- SrLaAlO4 (I4mm), Br atom occupying an O lattice site (site 2 of 3), 1-in-20 replacement: PW91 (remark: doubtful: it includes the strain energy of another functional's geometry) energy of substitution 5.34 eV
- CdHgBr2I2 (P-4m2), S atom occupying an I lattice site, 1-in-8 replacement: MACE-MPA-0+D3(BJ) (machine-learned potential) energy of substitution 1.60 eV